Q: What does HSE06-D3(BJ)//r2SCAN+rVV10 with a ωB97M-V cluster correction give for the etch step (*N)2SiF2 + HCl(g) + NH3(g) → (*N)SiClF2 + *NH + NH3(g) (HCl breaking the Si-N back bond, with NH3 as the proton's relay; once the site has reacted with 1 HF; the site also has a dative bond to *NH2) on NH₂/NH-terminated β-Si₃N₄(0001) (6.0 NH₂/nm², 6.0 NH/nm²) (1.50 nm² slab model) (remark: not checked against measurements; a proton is already shared or passed in the adsorbed state)?
A: The E_coads (both molecules before reaction, negative when bound) is -1.56 eV.